Simulation summary

hexagonal In2RbSe4Tl (space group #187) by DFT-r2SCAN => volume 28 Å3/atom
trigonal O6Sb2Sn (space group #162) by DFT (LDA) => hole effective mass (harmonic mean over directions) 0.587 m_0
Cs2RbIrO6 (space group Fm-3m) by DFT-PBEsol => ν_VRH 0.328, longitudinal wave speed cL in a polycrystal 3.219 km/s, polycrystalline shear wave velocity 1.628 km/s, ΘD (elastic) 203.8 K
monoclinic FeTaTe3 (space group #11), alternating spin-up and spin-down (010) planes by DFT (LDA) => density of states N(E) averaged over approximately EF ± 0.2 eV 0.644 states/eV per atom, max. atomic spin moment ms 1.736 μB
hexagonal CaCu6LaSc (space group #191), at the lattice parameters of CaLaGdCu6 by DFT-r2SCAN => density of states N(E) averaged over approximately EF ± 0.4 eV 0.662 states/eV per atom
ZnPd3 (space group P63/mmc) by PET-OMat-S (machine-learned potential) => volume 15 Å3/atom
monoclinic CsHSn (space group #11) by DFT-PBEsol => volume 32 Å3/atom
HfO2, free-standing 2D crystal by optB88-vdW => EA 3.2 eV
orthorhombic B4N3P (space group #38) by GFN1-xTB (tight binding) => volume 7 Å3/atom
rhombohedral O6PtSb2Sr (space group #146) by DFT-PBEsol => ΔHf -1.4 eV atom⁻¹
Ge13SiC2 (space group Cm), -2% uniaxial strain along [001] by DFT-PBEsol => volume 19 Å3/atom
rhombohedral Ag4CoNi3 (space group #160) by N12 => density of states N(E) averaged over approximately EF ± 0.2 eV 1.020 states/eV per atom, spin polarisation of the electronic states near the Fermi level -51.12 %, max. atomic spin moment ms 1.630 μB